Formula; Symmetry; Case; Method; N(E) within ~0.4 eV of EF [states/eV per atom]
AlCuV; #129; point defect Ta_V, 1-in-8 replacement; PBEsol; 0.582